Computed values

formula	symmetry	system	functional	remark	E_surf [J/m²]	lab value
NiAs-type chromium antimonide	-	(112̄0) surface plane, 7.9 Å film	SevenNet-0 (machine-learned potential)	-	0.90	-
PbSb2O6-type calcium metaantimonate	P3̄1m	(112̄0) surface plane, 10.5 Å film	PBE+D4	doubtful: it includes the strain energy of another functional's geometry	1.46	-
ordered Al₀.₅Ga₀.₅P	P3m1	(112̄0) surface plane, 3.9 Å film	GGA-PBE	-	0.61	-
ordered W₀.₅Mo₀.₅	Cmme	(1 1 0) surface plane, 6.4 Å film	GGA-PBEsol	-	3.67	-
CdIn	P4/nmm	(110) surface, 8.9 Å film	GGA-PBEsol	-	0.53	-
beta-yttrium pyrosilicate	-	(1 1 0) surface plane, 5.4 Å film	SevenNet-l3i5 (machine-learned potential)	-	1.04	-
zinc-blende TiC	F-43m	(110) surface, 14.9 Å film	GGA-PBE	doubtful: it includes the strain energy of another functional's geometry	1.88	TiC (Fm-3m): mean surface energy 1.19 J/m² (polycrystal)
yttrium monoxide	Fm3̄m	(0 0 1) surface plane, 14.5 Å film	DFT-LDA	doubtful: it includes the strain energy of another functional's geometry	1.19	-
fcc platinum	-	(0 0 1) surface plane, 5.9 Å film	MACE-MPA-0 (machine-learned potential)	-	1.94	Pt (Fm-3m): mean surface energy 2.28 J/m² (polycrystal)
β-cuprous chloride	-	(112̄0) surface plane, 3.8 Å film	MACE-MPA-0 (machine-learned potential)	-	0.00	-
ordered Sc₀.₈Al₀.₂N	C2/m	(1 0 0) surface plane, 18.0 Å film	GGA-PBEsol	-	3.60	-
GaAlN2	Pmn21	(100) surface, 4.8 Å film	PET-OMat-S (machine-learned potential)	-	2.02	-
titanium monosilicide	Cmmm	(0 1 0) surface plane, 8.4 Å film	vdW-DF-cx	doubtful: it includes the strain energy of another functional's geometry	1.52	-
Zr3CN2	Immm	(010) surface, 6.9 Å film	r²SCAN	doubtful: it includes the strain energy of another functional's geometry	1.58	-
Mo2Fe	Fmmm	(001) surface, 19.3 Å film	GGA-PBE	doubtful	2.91	-
CuNiCo	Imm2	(1 0 0) surface plane, 3.7 Å film	GGA-PBEsol	-	2.48	-
Ga₃PSb₂	I4̄m2	(1 0 0) surface plane, 4.2 Å film	GGA-PBE	-	0.38	-
MnLaSi₂	Cmcm	(0 0 1) surface plane, 6.0 Å film	PET-OMat-S (machine-learned potential)	-	1.28	-
HfTiGeSi3	C2	(100) surface, 8.6 Å film	GGA-PBEsol	-	1.83	-
θ-aluminum oxide	C2/m	(1 0 0) surface plane, 17.4 Å film	MACE-MPA-0+D3(BJ) (machine-learned potential)	-	0.98	Al2O3 (phase not stated): mean surface energy 0.905 J/m² (face)
SiCO₄	C222₁	(1 1 0) surface plane, 9.0 Å film	GGA-PBE	-	-0.20	-
Al₂GaAs₂P	P3m1	(112̄0) surface plane, 5.9 Å film	r²SCAN	-	0.91	-
TaWMo	Fmm2	(100) surface, 4.7 Å film	PET-MAD-S 1.6 (machine-learned potential)	-	3.62	-
AlInMgO₄	R3m	(112̄0) surface plane, 6.6 Å film	GGA-PBEsol	-	1.28	-